Computed values

TiTa4Mo (C2/m), +0.75% uniaxial strain along [100] by PET-OMat-S (machine-learned potential) (remark: without LO-TO splitting) -> top optical phonon 224 cm⁻¹
rhombohedral cadmium lead selenide Cd₃PbSe₄ (R3m) by r²SCAN (remark: without LO-TO splitting) -> top optical phonon 192 cm⁻¹
Ag3As11 (Cm), +1% biaxial strain in the (001) plane by MACE-MPA-0 (machine-learned potential) (remark: without LO-TO splitting) -> top optical phonon 237 cm⁻¹
monoclinic vanadium molybdenum telluride V₂MoTe₆ (C2/m) by r2SCAN+D3(BJ) (remark: without LO-TO splitting) -> top optical phonon 323 cm⁻¹